W2Ta [Fmmm] (+2.4% (001) biaxial strain) was studied in EAM (force field), where its energy relative to the unstrained cell equals 25.32 meV/atom and its mean in-plane stress, positive in tension equals 9.791 GPa.